Simulation summary

At the PET-OMAD-S (machine-learned potential) level, In<sub>10</sub>N<sub>2</sub>As<sub>5</sub>PSb<sub>2</sub> (Pm) shows a K<sub>0</sub> of 57 GPa. At the r2SCAN level, a neutral Ba-site vacancy in BaIrP (P2<sub>1</sub>3) (supercell size: 48 atoms) shows an average DOS within approximately ±0.4 eV of the Fermi level of 0.371 states/eV per atom. According to r2SCAN, a BaCo<sub>2</sub>B<sub>2</sub>(100) slab (I4/mmm) (slab thickness = 12.6 Å) has a work function φ of 3.38 eV. According to r2SCAN, an Y<sub>2</sub>Ni<sub>3</sub>(110) slab (Cmce) (slab thickness = 8.8 Å) has a work function φ of 3.36 eV. According to optB88-vdW, an Au-on-Ag substitution in AgInSe<sub>2</sub> (R-3m) (sublattice concentration 1/7) has an average DOS within approximately ±0.4 eV of the Fermi level of 0.360 states/eV per atom. According to HSE12s, an AlB<sub>2</sub>PAs<sub>2</sub>(100) slab (Imm2) (slab thickness = 8.8 Å) has a calculated bandgap energy of 1.30 eV. According to r2SCAN, a neutral Ce-on-Co antisite (10-fold site) in Ce2Fe12Co5 (R-3m) (38-atom cell, from the pure elements) (remark: doubtful) has an E<sub>form</sub> of 2.38 eV. According to MACE-MPA-0 (machine-learned potential), a Zr<sub>3</sub>Fe(100) slab (Cmcm) (slab thickness = 6.5 Å) has a γ<sub>surf</sub> of 1.78 J/m^2. At the SG4 level, a neutral Se-site vacancy in Sc<sub>4</sub>As<sub>3</sub>Se (Cmmm) (32-atom supercell, elemental reference states) (remark: doubtful: it includes the strain energy of another functional's geometry) shows an E<sub>form</sub> of 4.11 eV. According to PBEsol, a Ti-on-Hf substitution in HfNbNiGe<sub>2</sub> (C2/m) (sublattice concentration 1/6) has an average DOS within approximately ±0.4 eV of the Fermi level of 0.517 states/eV per atom. According to HSE06, a Sr<sub>2</sub>UCu<sub>2</sub>S<sub>5</sub>(010) slab (C2/m) (slab thickness = 3.9 Å) has a magnetic moment per atom of 0.20 μB per atom. According to r2SCAN, a (100) film of Nb4SiBi2 (about 10 Å thick (on the ordered crystal's own axes), with Ti for the outermost Nb) has a calculated bandgap energy of 0.00 eV. At the r2SCAN level, a KNaSmNbO<sub>5</sub>(100) slab (P4/nmm) (slab thickness = 5.6 Å) shows a calculated bandgap energy of 1.00 eV. At the PET-OMat-S (machine-learned potential) level, an Al-on-Co substitution (next to 8 Co, 2 Mo and 2 Ti) in TiMoCo<sub>6</sub> (P4/mmm) (sublattice concentration 1/24) shows a substitutional energy of -0.47 eV. According to PBEsol, an Y-on-Ti substitution in cubic SrTiO<sub>3</sub> (Pm-3m) (sublattice concentration 1/8) (remark: doubtful) has a total spin magnetic moment of the cell of 0.315 μ_B and a maximum local spin moment of 0.026 μ_B. According to HSE06, CsScS<sub>2</sub> (R3m) (remark: doubtful) has a reciprocal of the direction-averaged inverse hole effective mass of 0.580 m_e. According to r2SCAN+SOC, a Hf<sub>2</sub>Ta<sub>2</sub>C<sub>3</sub>(11-20) slab (R3m) (slab thickness = 8.0 Å) has a work function φ of 3.48 eV. According to SG4, an In<sub>5</sub>NAs<sub>3</sub>Sb(11-20) slab (R3m) (slab thickness = 6.3 Å) has an ionization potential (IP) of 4.71 eV. According to PET-OMAD-S (machine-learned potential), BeCd<sub>3</sub>S<sub>4</sub> (I-42m) has a formation energy per atom of -0.73 eV atom⁻¹. According to HSE06, the (110) surface of Rb2HgO2 (I4/mmm) (11.6 Å film) has a mean NN distance of 2.283 Å, a distance between the top and bottom atomic planes of the slab of 8.835 Å and a minimum distance between any two atoms of 1.959 Å. At the r2SCAN level, a P-on-O substitution (site 2 of 3) in SrTa<sub>4</sub>O<sub>11</sub> (P6<sub>3</sub>22) (sublattice concentration 1/22) shows a total spin magnetic moment of the cell of 1 μ_B and a maximum local spin moment of 0.505 μ_B. According to r2SCAN, Gd substituting for Y in Y3Pt2Au3 (P31m) (1 in 9) has an average DOS within approximately ±0.4 eV of the Fermi level of 0.532 states/eV per atom, a near-E<sub>F</sub> spin polarization of 2.09 %, a total spin magnetic moment of the cell of 7.322 μ_B and a maximum local spin moment of 7.083 μ_B. At the HSE06 level, a neutral Nb-site vacancy in La<sub>2</sub>Nb<sub>2</sub>O<sub>5</sub>S<sub>2</sub> (I4/mmm) (supercell size: 33 atoms) shows an average DOS within approximately ±0.4 eV of the Fermi level of 0.042 states/eV per atom. At the LDA level, a Pd<sub>8</sub>SbP<sub>2</sub>(100) slab (C2/m) (slab thickness = 3.5 Å) shows a work function φ of 4.81 eV. According to r2SCAN+SOC, SrCuGa<sub>2</sub>Al (I-4m2) has an average DOS within approximately ±0.2 eV of the Fermi level of 0.331 states/eV per atom. According to PBEsol, a Se-on-In substitution in InSb (P3m1) (sublattice concentration 1/18) (remark: doubtful) has a substitutional energy of 1.56 eV. According to r2SCAN, a neutral P-on-As antisite (site 4 of 4) in Al4B3P3As4 (R3m) (56-atom cell) has an average displacement of first-nearest-neighbor atoms away from the defect site of -0.069 Å and a largest atomic shift in the host crystal of 0.069 Å. At the PBEsol level, a K<sub>2</sub>NaNbSe<sub>4</sub>(100) slab (I-42m) (slab thickness = 15.9 Å) (remark: doubtful: the cells may differ in a second way, such as a distortion that only some of them made, so their differences needn't come from the stated change) shows a calculated bandgap energy of 1.60 eV. According to BEEF-vdW, the (010) surface of Sc2In2GaN5 (Immm) (6.8 Å film) has an EA of 3.74 eV. At the HSE06+D3 level, CaFAt (P4/nmm) shows a unit cell dimension a of 4.046 Å, a unit cell dimension c of 9.563 Å, a density ρ of 5.709 g/cm3, a mean NN distance of 2.706 Å and a mean layer spacing of 9.563 Å. At the LDA level, a (100) surface slab of Ta<sub>4</sub>Ga<sub>2</sub>C (~7 Å thick, indexed on the ordered crystal's axes) shows a work function φ of 4.65 eV. According to HISS, a Ti<sub>2</sub>NbC(010) slab (C2/m) (slab thickness = 10.6 Å) has an average DOS within approximately ±0.2 eV of the Fermi level of 0.576 states/eV per atom.